Crystal; System; Functional; Remark; Eckart transmission coefficient for the highest-energy transition state at 100 °C; Eckart transmission coefficient for the highest-energy transition state at 200 °C; Eckart transmission coefficient for the highest-energy transition state at 300 °C; Eckart transmission coefficient for the highest-energy transition state at 400 °C
gas-phase ligand-exchange reaction SiH2Cl2 + Zn(C2H5)2 → SiH2ClCH2CH3 + Zn(C2H5)Cl; -; ωB97M-V//ωB97X-D3(BJ); -; 1; 1; 1; 1
gas-phase reaction SiCl3(CH2CH2CH3) + cyclo[OSiH2OSiH2OSiH2OSiH2] → SiCl2(CH2CH2CH3)(OSiH2OSiH2OSiH2OSiH2Cl); "second reactant: a molecular model of a siloxane ring of four Si; surface modeled: silica"; ωB97M-V//ωB97X-D3(BJ); -; 1; 1; 1; 1
the gas-phase protolysis MoCl5 + H2O2 → Mo(OOH)Cl4 + HCl; -; ωB97M-V//ωB97X-D3(BJ); -; 1.6; 1.3; 1.2; 1.2
the gas-phase ligand exchange GeCl4 + AlH3 → GeHCl3 + AlH2Cl; -; ωB97M-V//ωB97X-D3(BJ); -; 1; 1; 1; 1
gas-phase reaction Al(CH3CH(CH3)O)(CH3)2 + Si(OOH)(OSiH3)3 → Al(OOSi(OSiH3)3)(CH3CH(CH3)O)(CH3) + CH4; "second reactant: a molecular model of a hydroperoxide; surface modeled: silica"; ωB97M-V//ωB97X-D3(BJ); another of the model's groups binds in the highest saddle, which may lie too low; 1; 1; 1; 1
the gas-phase protolysis TiBr4 + HN(CH3)2 → Ti(N(CH3)2)Br3 + HBr; -; ωB97M-V//ωB97X-D3(BJ); -; 1.5; 1.3; 1.2; 1.1
abstraction VCl4(g) + H(g) → VCl3(g) + HCl(g); -; ωB97M-V//ωB97X-D3(BJ); -; 1.8; 1.5; 1.3; 1.2
gas-phase reaction HN(CH3)2 + cyclo[OSiH2OSiH2OSiH2] → CH3N(CH3)SiH2OSiH2OSiH2OH; "second reactant: a molecular model of a siloxane ring of three Si; surface modeled: silica"; ωB97M-V//ωB97X-D3(BJ); -; 1; 1; 1; 1
gas-phase ligand exchange Cu(acac)2 + SiH3N(CH3)2 → Cu(N(CH3)2)(acac) + SiH3OC(CH3)(CHC(CH3)(O)); acac: acetylacetonate; ωB97M-V//ωB97X-D3(BJ); -; 1; 1; 1; 1
gas-phase reaction Hf(MeCp)2(CH3)2 + Si(NH2)4 → Hf(NHSi(NH2)3)(MeCp)2(CH3) + CH4; "second reactant: a molecular model of an amino group; surface modeled: silicon nitride"; ωB97M-V//ωB97X-D3(BJ); -; 4.2; 2.3; 1.7; 1.5
gas-phase ligand exchange Pt(MeCp)(CH3)3 + SiH2Cl2 → Pt(MeCp)(CH3)2Cl + SiH2ClCH3; -; ωB97M-V//ωB97X-D3(BJ); -; 1; 1; 1; 1
gas-phase reaction Si(CH3)3(N(CH3)2) + cyclo[NHSiH2NHSiH2] → Si(CH3)3(NHSiH2NHSiH2N(CH3)2); "second reactant: a molecular model of a silazane ring of two Si; surface modeled: silicon nitride"; ωB97M-V//ωB97X-D3(BJ); -; 1; 1; 1; 1
protolytic elimination of HCl from InCl3 + HI to form InCl2I in the gas phase; -; ωB97M-V//ωB97X-D3(BJ); -; 1; 1; 1; 1
gas-phase reaction HfCpCl3 + HOSiH2OSiH2OH → Hf(OSiH2OSiH2OH)Cl3 + CpH; "path: direct proton transfer from the second OH; second reactant: a molecular model of a pair of neighbouring silanols; surface modeled: silica"; ωB97M-V//ωB97X-D3(BJ); -; 3.2; 2; 1.6; 1.4
protolytic elimination of HF from GaF3 + HCl to form GaClF2 in the gas phase; -; ωB97M-V//ωB97X-D3(BJ); -; 1; 1; 1; 1
gas-phase ligand-exchange reaction TiCl4 + SiH3N(CH3)2 → Ti(N(CH3)2)Cl3 + SiH3Cl; -; ωB97M-V//ωB97X-D3(BJ); -; 1; 1; 1; 1